DFT results

* isolated Co adatom on Co(0001) with in-surface Zn at a concentration of 1/4 ML: RPBE (remark: not checked against measurements; the added element's arrangement is assumed) lowest hopping diffusion barrier 0.780 eV
* adsorbed Ru monomer on Cu(111) stretched biaxially by 3%: r²SCAN+rVV10 (remark: not checked against measurements) lowest hopping diffusion barrier 0.028 eV